When monoclinic NaLiLaYTe4 (P2/m) is calculated with DFT (PBEsol) (remark: doubtful), the orientationally averaged electronic relative permittivity ε_r,∞ is 8.219 and the direction-averaged n(0) is 2.867. When Zn2SSe (I-42d) is calculated with r²SCAN+D3(BJ)-ATM, the orientationally averaged electronic relative permittivity ε_r,∞ is 5.914, the direction-averaged n(0) is 2.432 and the birefringence (n_e − n_o) is 0.003. We ran r2SCAN meta-GGA on rhombohedral RbK4AuAs2 (R-3m) (using the RbK4AuSb2 cell parameters) (remark: doubtful) and found that its orientationally averaged electronic relative permittivity ε_r,∞ is 6.101 and its direction-averaged n(0) is 2.470. We ran DFT (PBEsol) on Mg2Cd3SSe4 (R3m) (remark: doubtful) and found that its orientationally averaged electronic relative permittivity ε_r,∞ is 6.232 and its direction-averaged n(0) is 2.496. When rhombohedral KSbTe2 (R3m) is calculated with DFT (PBEsol) (remark: doubtful), the orientationally averaged electronic relative permittivity ε_r,∞ is 13.71 and the direction-averaged n(0) is 3.703. When Cs3BS2O (Pm) is calculated with DFT (PBEsol), the orientationally averaged electronic relative permittivity ε_r,∞ is 2.430 and the direction-averaged n(0) is 1.559. When rhombohedral Cd2AlBiO6 (R3) (using the Mg2AlBiO6 cell parameters) is calculated with DFT (PBEsol) (remark: doubtful), the orientationally averaged electronic relative permittivity ε_r,∞ is 5.257 and the direction-averaged n(0) is 2.293. When rhombohedral Li3NbSeTe3 (R3m) is calculated with r2SCAN meta-GGA (remark: doubtful), the orientationally averaged electronic relative permittivity ε_r,∞ is 9.064 and the direction-averaged n(0) is 3.011. When rhombohedral InAl4PAs4 (R3m) (uniaxial [0001] strain of +1.5%) is calculated with DFT (PBEsol) (remark: doubtful), the orientationally averaged electronic relative permittivity ε_r,∞ is 10.13 and the direction-averaged n(0) is 3.182. When chalcopyrite silver gallium sulfide (I-42d) (uniaxial [001] strain of +0.75%) is calculated with DFT (PBEsol) (remark: doubtful), the orientationally averaged electronic relative permittivity ε_r,∞ is 7.617 and the direction-averaged n(0) is 2.760. Experimentally, unstrained AgGaS2 (chalcopyrite, I-42d) has an electronic permittivity of 5.7 and a refractive index of 2.32. We ran DFT (PBEsol) on zinc-blende ZnTe (shear strain of +4.5% between the [001] and [110] directions) (remark: doubtful) and found that its orientationally averaged electronic relative permittivity ε_r,∞ is 9.162 and its direction-averaged n(0) is 3.027. In the lab, unstrained ZnTe (cubic, F-43m) shows an electronic permittivity of 7.3 (300 K). In the lab, unstrained ZnTe (zincblende, F-43m) shows a refractive index of 2.8 (at 1030 nm). When rhombohedral LiAu2BiCl6 (R-3) is calculated with DFT (PBEsol), the orientationally averaged electronic relative permittivity ε_r,∞ is 4.928, the direction-averaged n(0) is 2.220 and the birefringence (n_e − n_o) is -0.305. We ran r2SCAN meta-GGA on orthorhombic SrCaMgAs2 (Cmc21) and found that its orientationally averaged electronic relative permittivity ε_r,∞ is 7.687 and its direction-averaged n(0) is 2.772. We ran DFT-LDA on orthorhombic SrSnPbTe3 (Imm2) (using the CaSnPbTe3 cell parameters) (remark: doubtful) and found that its orientationally averaged electronic relative permittivity ε_r,∞ is 19.00 and its direction-averaged n(0) is 4.359. When rhombohedral NaLiTiTeO6 (R3) is calculated with AM05+U, the orientationally averaged electronic relative permittivity ε_r,∞ is 3.754, the direction-averaged n(0) is 1.938 and the birefringence (n_e − n_o) is -0.360. When monoclinic Rb2NaRhI4Br2 (C2/m) is calculated with DFT (PBEsol), the orientationally averaged electronic relative permittivity ε_r,∞ is 4.054 and the direction-averaged n(0) is 2.014. When monoclinic Bi2InS4Cl (C2/m) is calculated with r2SCAN meta-GGA, the orientationally averaged electronic relative permittivity ε_r,∞ is 8.343 and the direction-averaged n(0) is 2.889. We ran SG4 on tetragonal Cs2K2OAt2 (I4/mmm) (remark: doubtful) and found that its orientationally averaged electronic relative permittivity ε_r,∞ is 3.363 and its direction-averaged n(0) is 1.834. When orthorhombic Mg2GaSbN4 (Pmn21) is calculated with DFT (PBEsol), the orientationally averaged electronic relative permittivity ε_r,∞ is 5.745 and the direction-averaged n(0) is 2.397. We ran r²SCAN+D3(BJ)-ATM on monoclinic Mg3Zn3GeO8 (C2/m) and found that its orientationally averaged electronic relative permittivity ε_r,∞ is 3.566 and its direction-averaged n(0) is 1.888. When MgGaAlSeSTe2 (P1) (+1.5% biaxial strain in the (010) plane, other dimensions held) is calculated with r²SCAN+D4, the orientationally averaged electronic relative permittivity ε_r,∞ is 5.937 and the direction-averaged n(0) is 2.437. We ran r2SCAN meta-GGA on SnSiGe3O9 (C2) and found that its orientationally averaged electronic relative permittivity ε_r,∞ is 3.636 and its direction-averaged n(0) is 1.907. We ran DFT (PBEsol) on tetragonal CdZn4SSe4 (I-4m2) (remark: doubtful) and found that its orientationally averaged electronic relative permittivity ε_r,∞ is 7.317 and its direction-averaged n(0) is 2.705. We ran DFT (PBEsol) on orthorhombic Al5N3O3 (Pmm2) and found that its orientationally averaged electronic relative permittivity ε_r,∞ is 3.633 and its direction-averaged n(0) is 1.906. When orthorhombic Cs2H2FCl3 (Fmm2) is calculated with DFT (PBEsol), the orientationally averaged electronic relative permittivity ε_r,∞ is 2.446 and the direction-averaged n(0) is 1.564. We ran r²SCAN+D4 on tetragonal Cs2Ba2AsSb (P4mm) (at p = 2 GPa) (remark: doubtful) and found that its orientationally averaged electronic relative permittivity ε_r,∞ is 6.325 and its direction-averaged n(0) is 2.515. We ran r2SCAN meta-GGA on Cs2NaAlBrF5 (I4mm) and found that its orientationally averaged electronic relative permittivity ε_r,∞ is 2.270, its direction-averaged n(0) is 1.507 and its birefringence (n_e − n_o) is -0.025. We ran r²SCAN+D3(BJ)-ATM on α-zinc pyrovanadate (+2% (001) biaxial strain) and found that its orientationally averaged electronic relative permittivity ε_r,∞ is 4.069 and its direction-averaged n(0) is 2.017. We ran r2SCAN meta-GGA on KMg2BO3Br2 (R32) and found that its orientationally averaged electronic relative permittivity ε_r,∞ is 2.299, its direction-averaged n(0) is 1.516 and its birefringence (n_e − n_o) is 0.003. When monoclinic Sr2Hf3O8 (C2/m) is calculated with r²SCAN+D3(BJ)-ATM, the orientationally averaged electronic relative permittivity ε_r,∞ is 3.534 and the direction-averaged n(0) is 1.880. We ran r²SCAN+D3(BJ)-ATM on CaGe4O9 (C2) (+0.5% biaxial strain in the (010) plane) and found that its orientationally averaged electronic relative permittivity ε_r,∞ is 3.278 and its direction-averaged n(0) is 1.810. When monoclinic Ba3SiSe3SO (Cm) is calculated with AK13, the orientationally averaged electronic relative permittivity ε_r,∞ is 4.118 and the direction-averaged n(0) is 2.029.